{"formula": "Cu at the (10-11)[1-210] symmetric tilt grain boundary in hcp Ru", "case": "one solute atom per 0.66 nm²", "xc": "DFT (r2SCAN)", "remark": "not checked against measurements", "FS segregation energy with the solute in its most stable site on either fracture surface, substitutional site in bulk Ru as zero (negative = bound) [eV]": -1.12}